DFT results

At the r2SCAN with HSE06 band edges level, substitutional lithium on the magnesium site in Cu2MgSnS4 (No. 121) shows a transition level ε(0/-) measured from the VBM of 0.11 eV and a transition level ε(0/-) measured down from the CBM of 1.37 eV. At the PBE0 level, La on Ca's site next to Y on Ca's site in CaF2 (Fm-3m) (remark: the host may rearrange around La_Ca–Y_Ca(0)) shows a transition level ε(+/0) measured from the VBM of 8.34 eV. According to DD-RSH-CAM, a niobium interstitial in KNb3O8 (No. 63) has a transition level ε(5+/3+) measured from the VBM of 4.10 eV, a transition level ε(5+/3+) measured down from the CBM of 1.59 eV, a transition level ε(3+/2+) measured from the VBM of 4.71 eV and a transition level ε(3+/2+) measured down from the CBM of 0.98 eV. According to DD-RSH-CAM, substitutional lithium on the zinc site in ZnIn2Se2S2 (No. 1) (remark: further charges may be stable) has a transition level ε(+/0) measured from the VBM of 0.35 eV, a transition level ε(+/0) measured down from the CBM of 2.27 eV, a transition level ε(0/-) measured from the VBM of 0.47 eV and a transition level ε(0/-) measured down from the CBM of 2.15 eV. According to r2SCAN with HSE06 band edges, substitutional tin on the bismuth site in CaBi6V4O20 (No. 2) (Wyckoff position 2i (0.2, 0.71, 0.67)) has a transition level ε(+/-) measured from the VBM of 2.21 eV and a transition level ε(+/-) measured down from the CBM of 1.77 eV. At the r2SCAN with HSE06 band edges level, substitutional titanium on the niobium site in scheelite LuNbO4 (No. 88) shows a transition level ε(+/-) measured from the VBM of 1.04 eV and a transition level ε(+/-) measured down from the CBM of 4.31 eV. At the r2SCAN+rVV10 with HSE06 band edges level, substitutional magnesium on the copper site in AgCuZnSnTe4 (No. 82) shows a transition level ε(+/0) measured from the VBM of 0.43 eV and a transition level ε(+/0) measured down from the CBM of 0.01 eV. At the r2SCAN with HSE06 band edges level, F on Se's site in CuAlTeSe (Cc) (remark: further charges may be stable) shows a transition level ε(+/-) measured from the VBM of 1.35 eV and a transition level ε(+/-) measured down from the CBM of 0.81 eV. According to r2SCAN with HSE06 band edges, substitutional neodymium on the bismuth site in BaBiSbO6 (No. 163) (remark: 4f levels left out) has a transition level ε(-/2-) measured from the VBM of 2.37 eV and a transition level ε(-/2-) measured down from the CBM of 0.99 eV. At the r2SCAN with HSE06 band edges level, substitutional nitrogen on the oxygen site in CsNaTiO3 (No. 63) (8e site (0.29, 0, 0)) shows a transition level ε(2+/+) measured from the VBM of 1.22 eV, a transition level ε(2+/+) measured down from the CBM of 3.94 eV, a transition level ε(+/0) measured from the VBM of 1.72 eV, a transition level ε(+/0) measured down from the CBM of 3.44 eV, a transition level ε(0/-) measured from the VBM of 2.23 eV and a transition level ε(0/-) measured down from the CBM of 2.94 eV. At the DD-RSH-CAM level, germanium on the magnesium site in orthoenstatite-type MgGeO3 (crystallographic site 8c, frac. coords. [0.15, 0.12, 0.16]) (remark: further charges may be stable) shows a transition level ε(2+/0) measured from the VBM of 5.07 eV and a transition level ε(2+/0) measured down from the CBM of 2.07 eV. According to DD-RSH-CAM, B on Si's site in SiSe2 (P21/c) (site 4e at 0.16 0.15 0.28) (remark: further charges may be stable) has a transition level ε(0/-) measured from the VBM of 1.15 eV and a transition level ε(0/-) measured down from the CBM of 2.61 eV.